Computed values

formula & space group & system & functional & remark & result \\
\hline
(10-10)-oriented ScAuSn surface & #186 & 7.8-Å-thick slab & AM05 & - & electronic density of states near the Fermi level (within about 0.2 eV) 0.572 states/eV per atom \\
scheelite-type LuVO4 & I41/a & (101) surface, 4.5 Å film & DFT-PBEsol & - & ionization potential 7.1 eV \\
Fe$_{3}$Ir & #166 & - & SevenNet-l3i5 (machine-learned potential) & without LO-TO splitting & highest phonon wavenumber at q = 0 (without LO–TO splitting) 265 cm⁻¹ \\
Rh$_{10}$GeAs$_{4}$ & #12 & cobalt substituting for rhodium (CoRh) (site 4 of 5), 1 of 30 replaced & DFT-r2SCAN & - & substitution energy 1.2 eV \\
RbFeS$_{2}$O$_{8}$ & #147 & - & DFT (LDA) & not the ground state & computed widest gap in the density of states around E$_{F}$ 1.083 eV; computed energy separation between the highest filled and lowest empty states 1.083 eV \\
Cs3Rb2I5 & - & (100) film, about 8 Å thick ({211} on the underlying cubic axes), with Na for the outermost Cs & DFT-PBEsol & - & ionization potential 5.8 eV \\
Sr2AuSb & Fm-3m & (110) surface, 13.7 Å film & r2SCAN+rVV10 & - & conduction band minimum below the vacuum level 2.8 eV \\
βII-Li$_{2}$MnSiO$_{4}$ & - & neutral oxygen vacancy defect (VO) (site 3 of 3), periodic cell with 32 atoms & DFT-HSE06 & - & max. displacement of host atoms 0.195 Å \\
(001)-oriented Ta$_{4}$NbC$_{5}$ surface & #87 & 8.9-Å-thick slab & r2SCAN+SOC & - & E$_{vac}$ − E$_{F}$ 3.5 eV \\
TaWMo$_{4}$Al$_{2}$ & #166 & neutral aluminum-on-molybdenum antisite (AlMo) (8-fold site), 32-atom simulation cell, with respect to the elemental phases & DFT-r2SCAN & doubtful & formation energy E$_{f}$ -0.8 eV \\
YCuMo$_{2}$O$_{8}$ & #2 & - & PET-OMat-S (machine-learned potential) & - & G$_{H}$ 42.52 GPa; Hill-averaged Young's modulus 109.3 GPa; largest normal-mode wavenumber at the simulation cell's Brillouin-zone center 815.8 cm⁻¹; ν (Hill average) 0.286; polycrystalline longitudinal elastic wave velocity v$_{l}$ 5.342 km/s; aggregate shear-wave velocity V$_{S}$ 2.925 km/s \\
CoNiCu$_{2}$ & #166 & - & TM & - & electronic density of states near the Fermi level (within about 0.2 eV) 0.679 states/eV per atom; mean Fermi velocity ⟨v$_{F}$⟩ 4.035 10⁵ m/s; spin polarisation in the vicinity of the Fermi level -38.70 %; highest spin magnetic moment among all atomic sites 1.703 μB \\
ZrTiSn & #129 & - & DFT-r2SCAN & - & electronic density of states near the Fermi level (within about 0.2 eV) 0.904 states/eV per atom \\
CdIrRhAl & #216 & - & PBEsol+DMFT & - & largest paramagnetic-state d-shell local moment at long times 0.039 μB; maximum equal-time d-shell moment 1.116 μB; m*/m$_{band}$ 1.060 \\
HfTiFe$_{2}$Ir$_{2}$Ga$_{2}$ & #115 & neutral hafnium-on-titanium antisite (HfTi), 32-atom simulation cell, with respect to the elemental phases & DFT-r2SCAN & - & formation energy E$_{f}$ 0.3 eV \\
(001)-oriented CrPd$_{4}$ surface & #87 & 3.9-Å-thick slab & r2SCAN+SOC & not the ground state & E$_{vac}$ − E$_{F}$ 4.8 eV \\
In$_{2}$Ga$_{2}$TeS$_{3}$ & #42 & - & MACE-MPA-0 (machine-learned potential) & doubtful: the cell and its end members may not have kept one structure & ΔE$_{mix}$ vs. I4/mcm InGaTe$_{2}$ and I4/mcm InGaS$_{2}$ 15.27 meV atom⁻¹ \\
LaMnAl$_{11}$ & #2 & - & optB88-vdW & - & electronic density of states near the Fermi level (within about 0.4 eV) 0.478 states/eV per atom \\
TiTaPtAl$_{3}$ & #38 & gold substituting for platinum (AuPt), 1 of 6 replaced & DFT-r2SCAN & - & electronic density of states near the Fermi level (within about 0.4 eV) 0.423 states/eV per atom \\
SrReF$_{6}$ & #225 & - & SevenNet-0+D3(BJ) (machine-learned potential) & - & ΔH$_{f}$ -2.7 eV/atom \\
Ge$_{2}$N$_{2}$O & #8 & rhodium substituting for germanium (RhGe), 1 of 12 replaced & DFT-PBEsol & doubtful: it relaxed to a cell whose proportions differ from the given one's by over 8% & net spin magnetic moment per cell 1 μB; highest spin magnetic moment among all atomic sites 0.432 μB \\
Hf$_{3}$Zr$_{2}$ScCoBi$_{2}$ & #40 & - & DFT-PBEsol & - & electronic density of states near the Fermi level (within about 0.4 eV) 0.882 states/eV per atom; ΔE$_{mix}$ vs. Amm2 Hf$_{4}$Zr$_{2}$CoBi$_{2}$ and Amm2 Zr$_{2}$Sc$_{4}$CoBi$_{2}$ 18.63 meV atom⁻¹ \\
Sc$_{5}$PtNi$_{4}$ & #123 & - & MACE-MPA-0 (machine-learned potential) & - & lowest zone-center optical phonon frequency (negative if imaginary) 47.51 cm⁻¹ \\
(110)-oriented W$_{5}$Mo$_{3}$ surface & #123 & 4.4-Å-thick slab & DFT-HSE06 & - & E$_{vac}$ − E$_{F}$ 4.6 eV \\